When a Ga-for-Sn substitution (GaSn) (site 2 of 2) in trigonal Sn3Ca9O2 [P-3m1, no. 164] (substitution level 1/6) is calculated with r2SCAN+rVV10, the M_tot per cell is 1 Bohr magnetons and the largest atomic spin magnetic moment is 0.107 Bohr magnetons.

We ran DFT (r2SCAN) on B substituting for Si (site 2 of 3) in ZnSi3O7 [Cc] (1 in 12) and found that its M_tot per cell is 1 Bohr magnetons and its largest atomic spin magnetic moment is 0.125 Bohr magnetons.

When a P-for-O substitution (PO) (4-fold site) in rhombohedral Ti3La4O12 [R-3, no. 148] (substitution level 1/24) is calculated with DFT-PBEsol, the M_tot per cell is 1 Bohr magnetons and the largest atomic spin magnetic moment is 0.465 Bohr magnetons.

We ran RS-DDH on an In-for-Ge substitution (InGe) in tetragonal La2GeMoO8 [I-4, no. 82] (substitution level 1/5) and found that its M_tot per cell is 1 Bohr magnetons.

When Mn substituting for Nb in NbO [Pm-3m] (1 in 12) is calculated with HISS, the M_tot per cell is 3.523 Bohr magnetons and the largest atomic spin magnetic moment is 4.072 Bohr magnetons.

We ran DFT (r2SCAN) on a Sb-for-Pb substitution (SbPb) in monoclinic HfPbO3 [P2_1/m, no. 11] (12.5% Sb substitution) (remark: doubtful) and found that its M_tot per cell is 0.333 Bohr magnetons and its largest atomic spin magnetic moment is 0.013 Bohr magnetons.

When a neutral Np monovacancy (VNp) in tetragonal NpOSe [P4/nmm, no. 129] (24-atom supercell) is calculated with PBEsol+U+D3(BJ), the M_tot per cell is 21.37 Bohr magnetons and the largest atomic spin magnetic moment is 2.731 Bohr magnetons.

When V substituting for W in MoWO6 [P4mm] (1 in 4) is calculated with WC (remark: doubtful), the M_tot per cell is 0.001 Bohr magnetons and the largest atomic spin magnetic moment is 0.000 Bohr magnetons.